DFT results

According to r2SCAN, a (3 1 1)-oriented surface of L12 Co₃Ti (d_slab = 4.3 Å) (remark: doubtful) has a surface energy of 2.52 J/m2.
At the LDA level, a (101̄0)-oriented surface of Sn₂CuCo (P3̄m1) (d_slab = 3.4 Å) (remark: doubtful: it includes the strain energy of another functional's geometry) shows a surface energy of 1.48 J/m2.
At the WC level, the (100) surface of CdZn4O5 (I-4) (7.3 Å film) (remark: doubtful: it includes the strain energy of another functional's geometry) shows a surface energy of 1.63 J/m2.
At the r2SCAN level, a (0 0 1)-oriented surface of Ti₅C₄O (Immm) (d_slab = 15.2 Å) shows a surface energy of 3.56 J/m2.
At the PBEsol level, a (1 1 0)-oriented surface of GaAgPtMg (F4̄3m) (d_slab = 4.5 Å) shows a surface energy of 0.95 J/m2.
At the PET-MAD-S 1.6 (machine-learned potential) level, a (112̄0)-oriented surface of RuWB₄ (P6̄m2) (d_slab = 5.8 Å) shows a surface energy of 3.50 J/m2.
At the PBEsol level, the (001) surface of BiGaO3 (P21/c) (11.3 Å film) shows a surface energy of 0.45 J/m2.
According to r2SCAN, a (1 0 0)-oriented surface of CrW₃B₄ (Imm2) (d_slab = 6.1 Å) has a surface energy of 3.82 J/m2.